DFT results

Al(CH3)2Cl2 adsorbed on Al-terminated NiAl(100); rev-vdW-DF2 (remark: some starts fell apart, so it may be short-lived); minimum adsorbate–surface Cl–Al distance 2.37 Å; Al–C bond length in the adsorbate 1.95 Å; Al–Cl bond length in the adsorbate 2.32 Å
Cl atom on the mixed Al/Co-terminated CoAl(110) surface carrying 13.2 extra Al per nm², surface cell area 0.91 nm²; rev-vdW-DF2 (remark: the surface itself rearranges); minimum adsorbate–surface Cl–Al distance 2.38 Å